Calculated properties

1. monoclinic ordered K0.5Na0.5Bi [P2_1/c, monoclinic]: r²SCAN+rVV10 density 5.66 g/cc, formation energy ΔE_cp relative to the most competing phases 19 meV per atom, cohesive energy of the solid 2.20 eV atom⁻¹, DOS at the Fermi level 0.02 per eV per atom
2. monoclinic NbSe3 [P2_1/m, monoclinic]: DFT (r2SCAN) density 6.20 g/cc, formation energy ΔE_cp relative to the most competing phases 33 meV per atom, cohesive energy of the solid 4.25 eV atom⁻¹, DOS at the Fermi level 0.29 per eV per atom; vs experiment: NbSe3 (monoclinic, Pm): density = 6.406 g/cm³
3. Sc2PtAu [P4/mmm]: DFT (r2SCAN) density 10.79 g/cc, formation energy ΔE_cp relative to the most competing phases 10 meV per atom, cohesive energy of the solid 5.37 eV atom⁻¹, DOS at the Fermi level 0.59 per eV per atom
4. hexagonal NaSH [P6_3mc, hexagonal]: r²SCAN+rVV10 density 1.43 g/cc, formation energy ΔE_cp relative to the most competing phases 101 meV per atom, cohesive energy of the solid 2.90 eV atom⁻¹; vs experiment: NaSH (R-3m): density = 1.79 g/cm³ (298 K)
5. triclinic Na2PdCl5 [P-1, triclinic]: r²SCAN+rVV10 density 2.92 g/cc, formation energy ΔE_cp relative to the most competing phases 33 meV per atom, cohesive energy of the solid 3.04 eV atom⁻¹
6. orthorhombic SrTe2O6 [Ima2, orthorhombic]: DFT (r2SCAN) density 4.65 g/cc, cohesive energy of the solid 4.18 eV atom⁻¹
7. Li2MgBi [F-43m]: DFT (r2SCAN) density 4.62 g/cc, formation energy ΔE_cp relative to the most competing phases 216 meV per atom, cohesive energy of the solid 2.09 eV atom⁻¹, DOS at the Fermi level 0.27 per eV per atom
8. MgNi2Be [P4/mmm]: DFT (r2SCAN) density 5.64 g/cc, formation energy ΔE_cp relative to the most competing phases 70 meV per atom, cohesive energy of the solid 3.94 eV atom⁻¹, DOS at the Fermi level 0.27 per eV per atom
9. cubic ordered Ba0.75Ca0.25Br2 [P-43m, cubic]: DFT (r2SCAN) density 4.08 g/cc, formation energy ΔE_cp relative to the most competing phases 37 meV per atom, cohesive energy of the solid 4.02 eV atom⁻¹
10. orthorhombic B2P2O7F2 [P2_12_12, orthorhombic]: DFT (r2SCAN) density 2.27 g/cc, cohesive energy of the solid 5.64 eV atom⁻¹
11. tetragonal Li2V8Au3H7 [I4mm, tetragonal]: DFT (r2SCAN) density 8.62 g/cc, formation energy ΔE_cp relative to the most competing phases 87 meV per atom, cohesive energy of the solid 3.58 eV atom⁻¹, DOS at the Fermi level 0.43 per eV per atom
12. rhombohedral RaTl2Bi2Se2 [R-3m, rhombohedral]: r²SCAN+rVV10 density 8.19 g/cc, formation energy ΔE_cp relative to the most competing phases 27 meV per atom, cohesive energy of the solid 3.21 eV atom⁻¹, DOS at the Fermi level 0.01 per eV per atom
13. cubic K3YF6 [Fm-3m, cubic]: DFT (r2SCAN) density 2.67 g/cc, formation energy ΔE_cp relative to the most competing phases 103 meV per atom, cohesive energy of the solid 4.69 eV atom⁻¹
14. tetragonal YPO4 [I-42m, tetragonal]: DFT (r2SCAN) density 4.30 g/cc, formation energy ΔE_cp relative to the most competing phases 81 meV per atom, cohesive energy of the solid 6.36 eV atom⁻¹; vs experiment: YPO4 (xenotime (zircon type), I41/amd): density = 4.307 g/cm³ (299 K, X-ray diffraction)
15. orthorhombic Li2Hg2AlP3 [Imm2, orthorhombic]: DFT (r2SCAN) density 5.76 g/cc, cohesive energy of the solid 2.65 eV atom⁻¹
16. cubic Ti2TcRh [Fm-3m, cubic]: DFT-PBEsol density 8.59 g/cc, DOS at the Fermi level 0.33 per eV per atom